DFT results

α-quartz silica (space group P3121, no. 152) (-3% biaxial strain in the (0001) plane, other dimensions held) was studied in DFT-PBEsol, where its mean distance to the nearest neighbour equals 1.619 Å, its shortest distance from O to its first shell of neighbours equals 1.619 Å and its longest distance from O to its first shell of neighbours equals 1.624 Å.
Within DFT (LDA), Al2Co (space group Cmmm, no. 65) (on the lattice of TiAl2) is found to have a mean distance to the nearest neighbour of 2.622 Å and a mean distance from the Co site to its 12 nearest neighbours of 2.814 Å.
Within DFT-PBE, SnAg3 (space group Pm-3m, no. 221) (on the lattice of Pt3Sn) is found to have a mean distance to the nearest neighbour of 2.871 Å and a mean distance from the Ag site to its 12 nearest neighbours of 2.871 Å.
Within DFT-PBE, Y2BiSbO7 (space group Imma) (+3.6% shear strain between [001] and [010]) is found to have a mean distance to the nearest neighbour of 2.129 Å, a shortest distance from Sb to its first shell of neighbours of 1.987 Å and a longest distance from Sb to its first shell of neighbours of 2.014 Å.
Within PBE+D3(BJ), VMoS4 (space group P-6m2, no. 187) (+1.5% biaxial strain in the (0001) plane, other dimensions held) is found to have a mean distance to the nearest neighbour of 2.384 Å, a shortest distance from Mo to its first shell of neighbours of 2.408 Å and a longest distance from Mo to its first shell of neighbours of 2.408 Å.
Within DFT-PBE, Al5In (space group P2/m, no. 10) (+2.4% uniaxial strain along [001], other dimensions held) is found to have a mean distance to the nearest neighbour of 2.884 Å, a shortest distance from In to its first shell of neighbours of 2.968 Å and a longest distance from In to its first shell of neighbours of 3.123 Å.
GaFeCs2S4 (space group C2, no. 5) (+3% biaxial strain in the (001) plane, other dimensions held) was studied in DFT (LDA), where its mean distance to the nearest neighbour equals 2.567 Å, its shortest distance from S to its first shell of neighbours equals 2.237 Å and its longest distance from S to its first shell of neighbours equals 2.271 Å.
TaZrGe2 (space group Pmmm, no. 47) (on the lattice of ZrTaSi2) was studied in DFT-PBE, where its mean distance to the nearest neighbour equals 2.669 Å and its mean distance from the Ge site to its 4 nearest neighbours equals 2.669 Å.
Within DFT-PBEsol, CdCr6Ge (space group Pm-3, no. 200) (+1.6% biaxial strain in the (001) plane, other dimensions held) is found to have a mean distance to the nearest neighbour of 2.223 Å, a shortest distance from Cr to its first shell of neighbours of 2.078 Å and a longest distance from Cr to its first shell of neighbours of 2.121 Å.
Ru2GeSi (space group Pmc21) (on the lattice of Ni2GeSi) was studied in DFT-PBEsol, where its mean distance to the nearest neighbour equals 2.359 Å and its mean distance from the Ru site to its 10 nearest neighbours equals 2.511 Å.
Within DFT-PBEsol, In2Sc2YN5 (space group Cm, no. 8) (+2% biaxial strain in the (001) plane, other dimensions held) is found to have a mean distance to the nearest neighbour of 2.275 Å, a shortest distance from Y to its first shell of neighbours of 2.341 Å and a longest distance from Y to its first shell of neighbours of 2.417 Å.
CoAuCs2F6 (space group Fm-3m, no. 225) (on the lattice of Cs2AgCoF6) was studied in DFT-PBEsol, where its mean distance to the nearest neighbour equals 2.219 Å.
Within DFT-PBE, BaCsClI2 (space group P4/mmm, no. 123) (on the lattice of CsPbClI2) is found to have a mean distance to the nearest neighbour of 3.287 Å and a mean distance from the Ba site to its 6 nearest neighbours of 3.098 Å.
Within DFT-PBEsol, chromium nitride (space group I4/mmm, no. 139) (+2.4% shear strain between [100] and [001]) is found to have a mean distance to the nearest neighbour of 2.031 Å, a shortest distance from N to its first shell of neighbours of 2.031 Å and a longest distance from N to its first shell of neighbours of 2.039 Å.
Re2Cu2PAs (space group P4mm, no. 99) (on the lattice of Cu2Mn2PAs) was studied in DFT-PBEsol, where its mean distance to the nearest neighbour equals 2.348 Å and its mean distance from the Re site to its first shell of neighbours equals 2.699 Å.
Within DFT-PBE, a sheet of NbSSe (on the lattice of MoSSe) is found to have a mean distance to the nearest neighbour of 2.490 Å, a height between the outermost atoms of 3.343 Å and a mean distance from the Nb site to its 6 nearest neighbours of 2.514 Å.
Ti2CSn MAX phase (+6.75% shear strain between [0001] and [1-100]) was studied in DFT (r2SCAN), where its mean distance to the nearest neighbour equals 2.304 Å, its shortest distance from Sn to its first shell of neighbours equals 2.850 Å and its longest distance from Sn to its first shell of neighbours equals 3.171 Å.
Within DFT-PBE, an isolated sheet of Pb2ZnO3 (on the lattice of ZnSn2O3) is found to have a mean distance to the nearest neighbour of 2.151 Å, a height between the outermost atoms of 2.510 Å and a mean distance from the Pb site to its 4 nearest neighbours of 2.321 Å.
Co7Rh3 (space group P3m1, no. 156) (+2% biaxial strain in the (0001) plane, other dimensions held) was studied in DFT-PBEsol, where its mean distance to the nearest neighbour equals 2.490 Å, its shortest distance from Rh to its first shell of neighbours equals 2.559 Å and its longest distance from Rh to its first shell of neighbours equals 2.718 Å.
Within DFT-PBE, Cd2SbCl (space group R-3m, no. 166) (on the lattice of Cd2AsCl) is found to have a mean distance to the nearest neighbour of 2.887 Å and a mean distance from the Sb site to its 6 nearest neighbours of 2.863 Å.
PtIrSi2 (space group Pmn21, no. 31) (+3% shear strain between [010] and [100]) was studied in DFT-PBEsol, where its mean distance to the nearest neighbour equals 2.398 Å, its shortest distance from Pt to its first shell of neighbours equals 2.401 Å and its longest distance from Pt to its first shell of neighbours equals 2.983 Å.
Within DFT-PBEsol, MgGa2S2Se2 (space group C2) (+2.25% biaxial strain in the (001) plane, other dimensions held) is found to have a mean distance to the nearest neighbour of 2.366 Å, a shortest distance from Ga to its first shell of neighbours of 2.305 Å and a longest distance from Ga to its first shell of neighbours of 2.425 Å.
FeRuBi2O6 (space group R3, no. 146) (+3% uniaxial strain along [0001], other dimensions held) was studied in DFT-PBE, where its mean distance to the nearest neighbour equals 2.084 Å, its shortest distance from Fe to its first shell of neighbours equals 1.977 Å and its longest distance from Fe to its first shell of neighbours equals 2.239 Å.
Zn3Hg2S4Se (space group Imm2, no. 44) (+3% shear strain between [100] and [010]) was studied in DFT-PBEsol, where its mean distance to the nearest neighbour equals 2.388 Å, its shortest distance from S to its first shell of neighbours equals 2.337 Å and its longest distance from S to its first shell of neighbours equals 2.538 Å.
Within DFT-PBE, Au2CsBr3 (space group Cmcm, no. 63) (on the lattice of CsAu2I3) is found to have a mean distance to the nearest neighbour of 2.856 Å and a mean distance from the Br site to its first shell of neighbours of 2.896 Å.
Within DFT-PBEsol, FePI (space group Pmn21, no. 31) (on the lattice of FeAsI) is found to have a mean distance to the nearest neighbour of 2.389 Å and a mean distance from the P site to its 3 nearest neighbours of 2.285 Å.
Within DFT-PBEsol, wurtzite magnesium oxide (space group P63mc, no. 186) (on the lattice of ZnO) is found to have a mean distance to the nearest neighbour of 1.966 Å and a mean distance from the Mg site to its 4 nearest neighbours of 1.972 Å.
PbSn4Ge3 (space group Pm, no. 6) (+2.25% shear strain between [010] and [001]) was studied in DFT-PBEsol, where its mean distance to the nearest neighbour equals 2.620 Å, its shortest distance from Ge to its first shell of neighbours equals 2.483 Å and its longest distance from Ge to its first shell of neighbours equals 2.704 Å.
Within DFT-PBE, MgHgPb3Te5 (space group R3m, no. 160) (+2.4% uniaxial strain along [0001], other dimensions held) is found to have a mean distance to the nearest neighbour of 3.160 Å, a shortest distance from Pb to its first shell of neighbours of 3.246 Å and a longest distance from Pb to its first shell of neighbours of 3.350 Å.
NdMn2Si2 (space group I4/mmm) (+2% uniaxial strain along [001], other dimensions held) was studied in DFT-PBEsol, where its mean distance to the nearest neighbour equals 2.493 Å, its shortest distance from Mn to its first shell of neighbours equals 2.356 Å and its longest distance from Mn to its first shell of neighbours equals 2.356 Å.
In5PAs4 (space group I-4m2) (+4.5% biaxial strain in the (001) plane, other dimensions held) was studied in DFT-PBE, where its mean distance to the nearest neighbour equals 2.735 Å, its shortest distance from In to its first shell of neighbours equals 2.694 Å and its longest distance from In to its first shell of neighbours equals 2.754 Å.
NaMg4Sc (space group F-43m) (+2.4% uniaxial strain along [111], other dimensions held) was studied in DFT-PBEsol, where its mean distance to the nearest neighbour equals 3.135 Å, its shortest distance from Sc to its first shell of neighbours equals 3.482 Å and its longest distance from Sc to its first shell of neighbours equals 3.720 Å.